Computed values

[r2SCAN+U+rVV10] rhombohedral V3Br8 [R-3m]: spin polarisation of current = 100 %
[r2SCAN+U] trigonal PuCm2O6 [P-3m1]: spin polarisation of current = 100 %
[r2SCAN+U] Ba2Cr7O14 [R-3m]: spin polarisation of current = 100 %
[r2SCAN+U] Ba2NiOsO6 [P-3m1]: spin polarisation of current = 62 %
[r2SCAN+rVV10] orthorhombic RbYbInTe3 [Cmcm]: spin polarisation of current = 15 %
[DFT (r2SCAN)] tetragonal BaFeAsO [P4/nmm]: spin polarisation of current = -7 %
[DFT (r2SCAN)] rhombohedral Na4MnPu3S8 [R-3m]: spin polarisation of current = 100 %
[r2SCAN+rVV10] monoclinic CsCuUS4 [P2_1/m]: spin polarisation of current = -43 %
[r2SCAN+rVV10] Rb4MnS4 [P42/nmc]: spin polarisation of current = 100 %
[DFT (r2SCAN)] K2Cu3MgF12 [R-3m]: spin polarisation of current = -62 %
[r2SCAN+rVV10] orthorhombic CsMnZrSe3 [Cmcm]: spin polarisation of current = -100 %
[r2SCAN+U] monoclinic KPbPu2Cl8 [P2/m]: spin polarisation of current = 100 %
[r2SCAN+U] monoclinic Sr2YMn2O7 [P2_1/m]: spin polarisation of current = 100 %
[r2SCAN+U+rVV10] monoclinic Cs2KCu2Cl6 [C2/m]: spin polarisation of current = -100 %
[r2SCAN+rVV10] monoclinic Ag2VF8 [C2/m]: spin polarisation of current = -100 %
[DFT (r2SCAN)] orthorhombic Ba2F5 [Ibam]: spin polarisation of current = -100 %
[r2SCAN+rVV10] monoclinic Cs3IBr [P2_1/m]: spin polarisation of current = 27 %
[r2SCAN+U] Mg14CoCrO16 [P4/mmm]: spin polarisation of current = 57 %
[r2SCAN+rVV10] rhombohedral Rb3CaCe3Se8 [R-3m]: spin polarisation of current = 100 %
[DFT (r2SCAN)] tetragonal AcRhSbO [P4/nmm]: spin polarisation of current = 26 %
[r2SCAN+rVV10] K3PaTi2Te6 [C2/m]: spin polarisation of current = 100 %
[DFT (r2SCAN)] orthorhombic PbPa2F11 [Ibam]: spin polarisation of current = 100 %
[r2SCAN+rVV10] hexagonal EuIn2As2 [P6_3/mmc]: spin polarisation of current = 18 %
[DFT (r2SCAN)] tetragonal Ba4RhO6 [I4/mmm]: spin polarisation of current = -58 %
[r2SCAN+U+rVV10] trigonal Cs3Cu2MnBr8 [P-3m1]: spin polarisation of current = 100 %
[r2SCAN+rVV10] monoclinic PaS3 [P2_1/m]: spin polarisation of current = 100 %
[DFT (r2SCAN)] hexagonal Ca2Mg2NiAs3 [P6_3/mmc]: spin polarisation of current = -15 %
[DFT (r2SCAN)] rhombohedral Cs2Cd3ScF12 [R-3m]: spin polarisation of current = -41 %
[DFT (r2SCAN)] tetragonal SrTiAsF [P4/nmm]: spin polarisation of current = 13 %
[r2SCAN+U] triclinic Rb5Np2F12 [P-1]: spin polarisation of current = 100 %
[r2SCAN+U+rVV10] rhombohedral K3Mn2Br8 [R-3m]: spin polarisation of current = 100 %